According to PBE+D3, K2Si2O5 (I41/a) (+2% biaxial strain in the (110) plane, other dimensions held) (remark: doubtful) has a hole effective mass (harmonic mean over directions) of 5.210 m_e. At the r2SCAN+D4 level, lithium formate monohydrate (LiCH3O3) (remark: doubtful) shows a hole effective mass (harmonic mean over directions) of 6.093 m_e. According to PBEsol, Li2CaTa2O7 (I4/mmm) has a hole effective mass (harmonic mean over directions) of 1.605 m_e. At the PBEsol level, HfZr2O6 (P-3m1, trigonal) shows a hole effective mass (harmonic mean over directions) of 0.706 m_e. At the LDA level, MgCdHgS3 (P3m1, trigonal) shows a hole effective mass (harmonic mean over directions) of 0.263 m_e, a VRH shear modulus G of 15.95 GPa, an E_Hill of 44.26 GPa, a C11 of 94.37 GPa and a C12 of 56.73 GPa. According to PBEsol, Ti2Si3C5 (P3m1, trigonal) (remark: doubtful) has a hole effective mass (harmonic mean over directions) of 0.897 m_e. At the RPBE level, K2TaNbO6 (R3m) (+4.5% biaxial strain in the (0001) plane, other dimensions held) (remark: doubtful) shows a hole effective mass (harmonic mean over directions) of 1.839 m_e. According to PBEsol, ordered PbHf0.5Ti0.5O3 (Amm2, orthorhombic) has a hole effective mass (harmonic mean over directions) of 0.545 m_e. According to WC, a nanosheet of ordered In0.5Ga0.5Se (remark: doubtful) has a hole effective mass (harmonic mean over directions) of 2.913 m_e. According to rev-vdW-DF2, Sn3ZnO4 (R3m, rhombohedral) (under 0.5 GPa pressure) has a hole effective mass (harmonic mean over directions) of 1.405 m_e. According to SCAN, InAlP2 (Pmn21) has a hole effective mass (harmonic mean over directions) of 0.339 m_e. At the PBE+D3(BJ) level, wurtzite MgO (lattice parameters set to ZnO values) shows a hole effective mass (harmonic mean over directions) of 1.074 m_e.